Calculated properties

Calculations on a Ga atom (bonded to 4 O at 1.80 to 1.90 Å) in amorphous InGaZnO₄ with a low mass density of 5.24 g cm⁻³ (defect-free, quenched sample 1) with r2SCAN with semicore states (remark: such values missed their lab check; a learned potential made the glass; the sign means little, as η is near 1) yield a quadrupole coupling C_Q of ⁷¹Ga of -21.1 MHz.